DFT results

We ran ωB97M-V//r2SCAN+rVV10 with a CCSD(T) cluster correction on the etch step (*NH)(*O)2SiF + HF(g) → (*O)2SiF2···*NH2 (HF adding across the Si-N back bond; NH in place of one of the site's O neighbours) on silanol-terminated alpha-cristobalite SiO2 (101) surface, 4.9 OH nm⁻², all single silanols (surface area of 1.63 nm² per cell) (remark: not checked against measurements) and found that its adsorption energy before reaction (negative if bound) is -0.40 eV and its reaction energy (from the separated reactants to the product) is -0.37 eV.